Compound & Symmetry & Functional & Remark & Result \\
\hline
YIn(AsO4)2 & I-4m2 & DFT-r2SCAN & signs depend on the cell's orientation & electronic part of the linear electro-optic coefficient r13 0.08 pm/V; electronic part of the linear electro-optic coefficient r51 0.07 pm/V \\
GePN3 & P21 & DFT-r2SCAN & signs depend on the cell's orientation & electronic part of the linear electro-optic coefficient r22 1.00 pm/V; electronic part of the linear electro-optic coefficient r43 -1.16 pm/V; electronic part of the linear electro-optic coefficient r12 -0.41 pm/V; electronic part of the linear electro-optic coefficient r32 -1.05 pm/V; electronic part of the linear electro-optic coefficient r63 0.29 pm/V; electronic part of the linear electro-optic coefficient r61 -0.40 pm/V \\
Be2TeS & I-42d & DFT-r2SCAN & signs depend on the cell's orientation & electronic part of the linear electro-optic coefficient r63 0.36 pm/V; electronic part of the linear electro-optic coefficient r41 0.36 pm/V \\
Ag2GeS4Sr & I222 & DFT-r2SCAN & signs depend on the cell's orientation & electronic part of the linear electro-optic coefficient r52 -0.71 pm/V; electronic part of the linear electro-optic coefficient r41 -0.75 pm/V; electronic part of the linear electro-optic coefficient r63 -0.62 pm/V \\
Al2Ca4MgO14Si3 & P1 & DFT-r2SCAN & signs depend on the cell's orientation & electronic part of the linear electro-optic coefficient r53 0.13 pm/V; electronic part of the linear electro-optic coefficient r33 0.09 pm/V; electronic part of the linear electro-optic coefficient r31 0.13 pm/V; electronic part of the linear electro-optic coefficient r23 -0.04 pm/V; electronic part of the linear electro-optic coefficient r12 0.04 pm/V; electronic part of the linear electro-optic coefficient r43 -0.08 pm/V \\
barium strontium gold antimonide BaSrAuSb & F-43m & r2SCAN and r2SCAN+rVV10 & signs depend on the cell's orientation & electronic part of the linear electro-optic coefficient r41 0.93 pm/V \\
Zr2NiRuBi2 intermetallic & I-42d & DFT-r2SCAN & signs depend on the cell's orientation & electronic part of the linear electro-optic coefficient r41 -1.71 pm/V; electronic part of the linear electro-optic coefficient r63 -1.73 pm/V \\
MgHg3S4 & P-43m & r2SCAN and r2SCAN+rVV10 & signs depend on the cell's orientation & electronic part of the linear electro-optic coefficient r41 -3.55 pm/V \\
SSe3W2 & P-6m2 & r2SCAN and r2SCAN+rVV10 & signs depend on the cell's orientation & electronic part of the linear electro-optic coefficient r22 0.17 pm/V \\
Ag2GeS3 & Cc & DFT-r2SCAN & signs depend on the cell's orientation & electronic part of the linear electro-optic coefficient r11 0.88 pm/V; electronic part of the linear electro-optic coefficient r62 -3.74 pm/V; electronic part of the linear electro-optic coefficient r21 -3.47 pm/V; electronic part of the linear electro-optic coefficient r42 3.39 pm/V; electronic part of the linear electro-optic coefficient r23 3.48 pm/V; electronic part of the linear electro-optic coefficient r51 1.26 pm/V \\
silver platinum fluoride Ag3PtF7 & Cm & DFT-r2SCAN & signs depend on the cell's orientation & electronic part of the linear electro-optic coefficient r31 2.94 pm/V; electronic part of the linear electro-optic coefficient r53 3.15 pm/V; electronic part of the linear electro-optic coefficient r33 -1.48 pm/V; electronic part of the linear electro-optic coefficient r51 -1.44 pm/V; electronic part of the linear electro-optic coefficient r13 -1.58 pm/V; electronic part of the linear electro-optic coefficient r62 0.03 pm/V \\
thallium(I) molybdate & C2 & DFT-r2SCAN & signs depend on the cell's orientation & electronic part of the linear electro-optic coefficient r61 -0.86 pm/V; electronic part of the linear electro-optic coefficient r22 0.42 pm/V; electronic part of the linear electro-optic coefficient r32 0.46 pm/V; electronic part of the linear electro-optic coefficient r43 0.46 pm/V; electronic part of the linear electro-optic coefficient r12 -0.81 pm/V; electronic part of the linear electro-optic coefficient r63 -0.09 pm/V \\
rubidium arsenide RbAs & P2_12_12_1 & r2SCAN and r2SCAN+rVV10 & signs depend on the cell's orientation & electronic part of the linear electro-optic coefficient r41 0.77 pm/V; electronic part of the linear electro-optic coefficient r52 0.42 pm/V; electronic part of the linear electro-optic coefficient r63 0.42 pm/V \\
GaOPSr & P6_3mc & DFT-r2SCAN & signs depend on the cell's orientation & electronic part of the linear electro-optic coefficient r33 1.12 pm/V; electronic part of the linear electro-optic coefficient r51 0.14 pm/V; electronic part of the linear electro-optic coefficient r13 0.09 pm/V \\
zinc beryllium telluride ZnBeTe2 & Cm & r2SCAN and r2SCAN+rVV10 & signs depend on the cell's orientation & electronic part of the linear electro-optic coefficient r11 -1.88 pm/V; electronic part of the linear electro-optic coefficient r42 1.59 pm/V; electronic part of the linear electro-optic coefficient r23 1.61 pm/V; electronic part of the linear electro-optic coefficient r31 1.15 pm/V; electronic part of the linear electro-optic coefficient r53 1.17 pm/V; electronic part of the linear electro-optic coefficient r33 -0.94 pm/V \\
lithium niobium oxide Li7NbO6 & R3 & DFT-r2SCAN & signs depend on the cell's orientation & electronic part of the linear electro-optic coefficient r22 0.50 pm/V; electronic part of the linear electro-optic coefficient r33 0.02 pm/V; electronic part of the linear electro-optic coefficient r51 -0.04 pm/V; electronic part of the linear electro-optic coefficient r41 0.00 pm/V; electronic part of the linear electro-optic coefficient r11 0.02 pm/V; electronic part of the linear electro-optic coefficient r13 -0.04 pm/V \\